{"compound": "zinc-blende GaP", "system": "Va_P center, total spin moment of 0 μB in the +1 charge state and 1 μB in the 0 charge state", "method": "HISS", "remark": "one charge is never the lowest (negative U); such values missed their lab check", "relaxation energy (charge +1, from the geometry of charge 0) [eV]": 0.50, "relaxation energy (charge 0, from the geometry of charge +1) [eV]": 0.38}
{"compound": "hexagonal BN", "system": "(C_N + B_N) complex, at the measured lattice, charge 0, spin 1/2, about C1 symmetry, nucleus: C with 4 B at 1.50 to 1.87 Å, part of the defect, 1.87 Å from the atom with the most spin", "method": "hybrid DFT (HSE06)", "isotropic ¹³C hyperfine coupling a [MHz]": 12.4, "axial ¹³C hyperfine coupling b (A∥ = a + 2b) [MHz]": 9.28, "net spin on the atom (in its Voronoi cell) [electrons]": 0.076, "net s spin on the atom (in its PAW sphere) [electrons]": 0.003, "net p spin on the atom (in its PAW sphere) [electrons]": 0.041}
{"compound": "amorphous HfF4", "system": "ligand transfer F* + Ga(CH3)3 → CH3* + GaF(CH3)2, which hands CH3 to a top Hf atom (originally bonded to 6 F), 1.39 nm² cell", "method": "RPBE//r2SCAN+rVV10", "remark": "not checked against measurements; one site of one small amorphous model", "adsorption energy before reaction (negative if bound) [eV]": 0.21, "reaction energy (from the separated reactants to the separated products) [eV]": 0.84, "reaction energy (from the separated reactants to the adsorbed products, before desorption) [eV]": 0.17, "desorption energy of the gaseous product [eV]": 0.68}
{"compound": "C", "space_group": "Fd-3m", "system": "Cr on C's site, charge 0, spin 1, about Td symmetry, nucleus: C with 4 C at 1.54 Å, 3.56 Å from the atom with the most spin, mean of 6 alike", "method": "hybrid DFT (HSE06)", "principal ¹³C hyperfine value (smallest in size) [MHz]": -0.30, "principal ¹³C hyperfine value (middle in size) [MHz]": -0.33, "principal ¹³C hyperfine value (largest in size) [MHz]": 1.14, "core-polarization part of the isotropic ¹³C hyperfine coupling [MHz]": -0.02}
{"compound": "gas-phase dissociative ionization e⁻ + ZrCl(NMe2)2 → ZrCl(NMe2) + NMe2⁺ (rearranged) + 2 e⁻", "method": "ωB97M-V//ωB97X-D3(BJ)", "remark": "not checked against measurements; a ground state's spin is unsure", "thermochemical threshold energy at 0 K [eV]": 9.79}
{"compound": "amorphous SiO2 with 4.1 OH per nm²", "system": "P atom (in ClP; bonded to Cl, and to 2 O of the surface) of the adsorbed product of the step O-H* + O-PCl2* → (O)2PCl* + HCl (earlier: PCl3 binds at O-H and loses Cl as HCl), coverage 0.69 per nm²", "method": "r2SCAN ΔSCF on r2SCAN+rVV10 geometries", "remark": "not checked against measurements; one small patch, and a learned potential made the glass; the surface is metastable, as it has a lower form; the product may have lower forms", "core-level P 2p3/2 binding-energy shift (relative to P bonded to 3 Cl in gaseous PCl3) [eV]": -0.56, "initial-state part of the P 2p3/2 shift (relative to P bonded to 3 Cl in gaseous PCl3) [eV]": -0.03, "final-state (screening) part of the P 2p3/2 shift (relative to P bonded to 3 Cl in gaseous PCl3) [eV]": -0.53}
{"compound": "decomposition of HCOOH* to CHOH* + O* over Ir(111) in the presence of coadsorbed cyclopentadienyl (Cp) at 1.9 nm⁻²", "system": "1.61 nm² surface supercell", "method": "harmonic transition-state theory on r2SCAN+rVV10//rev-vdW-DF2", "remark": "the same calculation in rev-vdW-DF2 missed its lab check on clean surfaces' barriers; the layer has a lower arrangement that the search missed", "log10 of the forward rate constant in s⁻¹ (200 °C)": 3.6, "log10 of the forward rate constant in s⁻¹ (300 °C)": 5.0, "log10 of the forward rate constant in s⁻¹ (400 °C)": 6.1, "log10 of the backward rate constant in s⁻¹ (300 °C, per site at unit coverages)": 6.2}
{"compound": "tetragonal HfSiO4", "space_group": "I4_1/amd, no. 141", "system": "Cu_Hf center, charge -2, spin 1/2, about C2v symmetry, nucleus: Si with 4 O at 1.61 to 1.64 Å, 3.58 Å from the atom with the most spin, mean of 2 alike", "method": "hybrid DFT (HSE06)", "remark": "the isotropic part lacks core polarization", "isotropic ²⁹Si hyperfine coupling a [MHz]": -6.32, "axial ²⁹Si hyperfine coupling b (A∥ = a + 2b) [MHz]": -0.94}
{"compound": "nitrogen interstitial in the subsurface region of Al3Ti(110) (Al-terminated)", "system": "N coverage 5.7 atoms/nm² (4 per cell), most weakly bound atom at its most stable site 2.15–5 Å below the surface, the rest staying adsorbed", "method": "rev-vdW-DF2", "height of N above the clean surface's top atoms [Å]": -2.66, "distance from N to the nearest Al [Å]": 1.96, "distance from N to the nearest Ti [Å]": 2.00, "distance from N to the nearest other N of the layer [Å]": 2.78, "Bader charge of N [e]": -2.25}
{"compound": "HfO2/SiO2 on s-Si0.75Ge0.25(001) (pseudomorphic to Si)", "system": "O atom (bonded to 3 Si at 1.78 to 1.90 Å; 2.3 Å from the defect's centre; 1.8 Å into the amorphous SiO2 from the Si0.75Ge0.25/SiO2 interface at the channel's upper face) at a Si dangling bond (backed by one Ge, one O and one Si) with added O (charge +1; 0.2 Å into the Si0.75Ge0.25 from the Si0.75Ge0.25/SiO2 interface at the channel's upper face) in a stack", "method": "r2SCAN ΔSCF on HSE06 geometries", "remark": "atoms' shifts narrowly missed their lab check; one small model of the interface; the alloy is an ordered stand-in; the defect has rebonded away from its first site", "core-level O 1s binding-energy shift (relative to the mean line inside the amorphous SiO2 on the channel's upper face without the defect) [eV]": 1.66}
{"compound": "H loss from adsorbed Mo(NH2)(PF3) to give Mo(NH)(PF3)* and H* on β-Mo2N(001) with Mo/N termination", "method": "r2SCAN+rVV10//rev-vdW-DF2", "remark": "this method puts whole depositions too far uphill", "reaction energy (each species adsorbed separately) [eV]": -0.10}
{"compound": "Se on Si's site with added H near the interface of SiO2 on Si(001)", "system": "3.7 Å into the Si from interface 1", "method": "DFT (r2SCAN)", "remark": "one site in one model; not checked against measurements", "passivation reaction energy (negative if exothermic) exchanging atoms with H2 molecules (Fermi level at mid-gap of Si) [eV]": -0.34}
{"compound": "cubic IrAl", "space_group": "Pm-3m, no. 221", "system": "zinc diffusion by exchange with a vacancy, substitutional on the Ir site, paired with V_Ir", "method": "optB86b-vdW on r2SCAN geometries", "remark": "not checked against measurements; an upper bound; activation energies built on it missed their lab check", "migration barrier (in all three dimensions) [eV]": 4.38, "top of the highest hop in which the guest moves (above the lowest guest-vacancy pair) [eV]": 1.01}
{"compound": "alpha-Al2O3", "space_group": "R-3c", "system": "La on Al's site next to La on Al's site, charge -1, spin 1/2, about C1 symmetry, nucleus: O with 3 Al at 1.81 to 2.01 Å and 1 La at 2.45 Å, 2.45 Å from the atom with the most spin", "method": "r2SCAN on HSE06 geometries", "quadrupole coupling eQVzz/h of ¹⁷O [MHz]": 3.65, "net spin on the atom (in its Voronoi cell) [electrons]": 0.062}
{"compound": "the reaction SiH2Cl2* → SiH2Cl* + Cl* on Si-terminated NbSi2(10-12) precovered with 16.3 F per nm²", "system": "1.53 nm² cell", "method": "harmonic transition-state theory on RPBE//rev-vdW-DF2", "remark": "the surface itself rearranges; the layer rearranges into a lower form than its reference; it may split as it lands; the layer has a lower arrangement that the search missed; the barrier may be far too high, as the path may not begin at the reactant's lowest pose; counts from the reactant's rearranged layer; the top may be too high, as its layer is in a higher form than the reactant's; may include a further rebuilding of the surface; the reactant is unbound in this method, so this means little", "log10 of the forward rate constant in s⁻¹ (200 °C)": -52.4, "log10 of the forward rate constant in s⁻¹ (300 °C)": -41.1, "log10 of the forward rate constant in s⁻¹ (400 °C)": -33.2}
{"compound": "F at the (11-23)[1-100] symmetric tilt boundary in hexagonal close-packed Ru", "system": "on Ru sites, solute coverage 3.63 atoms/nm²", "method": "LAK + Landauer transport", "remark": "the same calculation in r2SCAN missed its lab check on pure metals' clean boundaries; the solute changed the boundary's structure; may not be converged", "specific resistance added to the clean boundary's [fΩ m²]": 0.167, "specific resistance [fΩ m²]": 0.824, "mean electron reflection probability [%]": 59.0, "Landauer conductance per area [×10¹⁵ S/m²]": 0.7160}
{"compound": "amorphous Ga2O3 (a-Ga2O3)", "system": "O atom (bonded to 3 Ga; 2.86 Å from the defect) at an O vacancy (charge 0; the missing O was bonded to 3 Ga; nearest metals Ga at 1.6 Å, Ga at 1.6 Å, Ga at 2.7 Å, Ga at 3.1 Å and Ga at 3.6 Å)", "method": "LAK on r2SCAN geometries", "remark": "such values missed their lab check; a learned potential made the glass", "quadrupole coupling C_Q of ¹⁷O [MHz]": 5.71}
{"compound": "4H-SiC", "system": "Cd_Si center, 4H polytype, charge -1, spin 1/2, on the hexagonal site of Si, about C1 symmetry, nucleus: Si with 4 C at 1.85 to 1.89 Å, 1.85 Å from the atom with the most spin", "method": "hybrid DFT (HSE06)", "remark": "the isotropic part lacks core polarization", "principal ²⁹Si hyperfine value (smallest in size) [MHz]": 26.8, "principal ²⁹Si hyperfine value (middle in size) [MHz]": 29.4, "principal ²⁹Si hyperfine value (largest in size) [MHz]": 30.5}
{"compound": "polar orthorhombic (Pca21) ZrO2 with N on 3.12% of the anion sites and compensating vacancies on 1.56% of the O sites", "system": "clamped to the polar phase's (111) plane at -2% biaxial strain, in its own lowest orientation, Zr32O61N2 cell", "method": "r2SCAN+rVV10", "remark": "not checked against measurements", "calculated band gap (counting any defect levels) [eV]": 3.75}
{"compound": "outdiffusion of atomic silicon at the aluminum/nickel-terminated NiAl(110) surface", "system": "Si at 1.4 atoms/nm², initial state the most stable site 2.15–4.3 Å beneath the surface, final state the most stable surface site", "method": "RPBE on rescaled rev-vdW-DF2 geometries", "remark": "not checked against measurements; metastable, as a structure with a displaced host atom lies over 1 eV lower; not the effective barrier, as the route passes a lower minimum that would trap the atom", "energy of the saddle point relative to the starting site (without zero-point energy) [eV]": 0.06}
{"compound": "reaction Cu(hfac)(vtms)* → Cu(vtms)* + hfac* on Al-terminated θ-CuAl2(001) precovered with 1.6 hfac per nm²", "system": "1.83 nm² cell, hfac: hexafluoroacetylacetonate, vtms: vinyltrimethylsilane, SiC5H12", "method": "harmonic transition-state theory on rev-vdW-DF2", "remark": "this method missed its lab check on clean surfaces' barriers; the layer rearranges into a higher form than its reference, and a lower one may exist; may be too fast, as any rise to the separated fragments isn't counted", "log10 of the reaction probability per collision from the gas (300 °C, if the layer doesn't block it)": 0.0}
{"compound": "cubic Si", "space_group": "Fd-3m, no. 227", "system": "interstitial Mo at the Frank partial of vacancy type, Burgers vector 1/3⟨111⟩, line along ⟨110⟩, fault plane (111), core structure: 5/7 ring, with every atom fourfold, one defect per 15.4 Å of line", "method": "HSE06 on r2SCAN geometries", "remark": "not checked against measurements", "most stable charge state (at the core, Fermi level at mid-gap) [e]": 0.00, "most stable charge state (in the bulk, Fermi level at mid-gap) [e]": 0.00, "transition level above the bulk valence band (+1/0, at the core) [eV]": 0.40, "transition level above the bulk valence band (+1/0, in the bulk) [eV]": 0.31}
{"compound": "In-Ga-Zn oxide (amorphous, 2:3:1 metal atomic ratio)", "system": "O atom (of a hydroxyl; neighbours Zn at 2.02 Å (which has 4 O), In at 2.19 Å (6 O), In at 2.25 Å (6 O); H at 1.017 Å; 1.02 Å from the defect) at interstitial H (charge +1; as a hydroxyl; nearest metals Ga at 2.5 Å, In at 2.6 Å, Zn at 2.7 Å, In at 2.8 Å and Ga at 2.8 Å)", "method": "LAK on r2SCAN geometries", "remark": "such values missed their lab check; a learned potential made the glass", "quadrupole coupling C_Q of ¹⁷O [MHz]": -3.72, "field-gradient asymmetry η": 0.24}
{"compound": "outdiffusion of atomic fluorine at the cobalt/silicon-terminated CoSi2(110) surface", "system": "weakest-bound F_ads of 8 per cell (9.9 atoms nm⁻²), starting 2.15–4.3 Å below the surface and ending in the first 2.15 Å below it, both at minimum-energy sites, coadsorbates staying on the surface", "method": "rev-vdW-DF2 + harmonic transition-state theory", "remark": "not checked against measurements; the shallow and deep sites lie at nearly one depth; the layer reconstructs the surface, and other reconstructions may be lower; a host atom moved far off its site", "log10 of the rate constant in s⁻¹ (200 °C)": 5.0, "log10 of the rate constant in s⁻¹ (300 °C)": 6.3, "log10 of the rate constant in s⁻¹ (400 °C)": 7.3}
{"compound": "a shorted capacitor of polar (Pca21) Hf0.5Zr0.5O2 (111) between Pt(111) electrodes", "system": "6 cation planes thick, ordered alloy, fcc Pt strained to fit the film, abrupt single-domain model, polarization counted from cubic fluorite, polarized from bottom to top, with one O vacancy just under cation plane 6 from the bottom (by its place in the cubic fluorite), on a site that is fourfold in the bulk, one per 45 Å², neutral cell, planes counted from the interface that the polarization points away from", "method": "r2SCAN+rVV10", "remark": "not checked against measurements; an electrode reconstructed", "mean cation Bader charge in cation plane 1 [e]": 2.62, "mean cation Bader charge in cation plane 2 [e]": 2.67, "mean cation Bader charge in cation plane 3 [e]": 2.67, "mean cation Bader charge in cation plane 4 [e]": 2.67, "mean cation Bader charge in cation plane 5 [e]": 2.66, "mean cation Bader charge in cation plane 6 [e]": 2.49}
{"compound": "cubic Mg3CdTe4", "space_group": "P-43m, no. 215", "system": "Na_Cd center, ordered alloy", "method": "r2SCAN+rVV10", "unpaired electrons (charge 0)": 1, "unpaired electrons (charge -1)": 0.0}
{"compound": "amorphous In-Ga oxide (In:Ga = 2:1)", "system": "Ga atom (bonded to 4 O at 1.88 to 1.93 Å), defect-free, quenched sample 8", "method": "HSE06 on r2SCAN geometries", "remark": "such values missed their lab check; a learned potential made the glass", "quadrupole coupling C_Q of ⁷¹Ga [MHz]": -18.0}
{"compound": "gaseous CoHF", "system": "name: fluorohydridocobalt", "method": "binary-encounter-Bethe (BEB) theory on G0W0 levels//ωB97X-D3(BJ)", "remark": "not checked against measurements", "peak total electron-impact ionization cross section [Å²]": 5.21, "electron energy at the peak of the ionization cross section [eV]": 106}
{"compound": "hexagonal Ti5Si3", "space_group": "P6_3/mcm, no. 193", "system": "bismuth diffusion by exchange with a vacancy, substitutional on the Ti site, paired with V_Ti", "method": "RPBE on r2SCAN geometries", "remark": "the same calculation in r2SCAN missed its lab check", "activation energy of diffusion at a fixed vacancy concentration [eV]": 1.89}
{"compound": "In-Ga-Zn oxide (amorphous, 3:1:2 metal atomic ratio)", "system": "Zn atom (bonded to 5 O; 3.51 Å from the defect) at an O vacancy with one H 2.8 Å away (charge -1; as H on metal; the missing O was bonded to 1 In, 1 Ga and 2 Zn; the metals nearest to the vacant site are Ga at 1.5 Å, In at 1.8 Å, Zn at 2.7 Å, Zn at 2.9 Å and Zn at 3.0 Å)", "method": "LAK on r2SCAN geometries", "remark": "such values missed their lab check; a learned potential made the glass; it may ionize in a larger cell; metals trap two of the electrons, and in HSE06 such forms are almost never as stable as charge +1", "quadrupole coupling C_Q of ⁶⁷Zn [MHz]": -20.3}
{"compound": "HCHO(ads) on Rh(111) precovered with cyclopentadienyl (Cp) groups at 1.9 per nm²", "system": "1.57 nm² surface supercell", "method": "RPBE//rev-vdW-DF2", "remark": "the same calculation in rev-vdW-DF2 missed its lab check on clean surfaces", "adsorption energy (negative if bound) [eV]": -0.26}
{"compound": "A-type La2O3", "system": "Ti_La center, charge 0, spin 1/2, about Cs symmetry, nucleus: O with 5 La at 2.45 to 2.80 Å, 3.35 Å from the atom with the most spin", "method": "r2SCAN on HSE06 geometries", "remark": "in a test radical the isotropic part was over 25% off the all-electron value", "isotropic ¹⁷O hyperfine coupling a [MHz]": -1.70, "axial ¹⁷O hyperfine coupling b (A∥ = a + 2b) [MHz]": -0.25}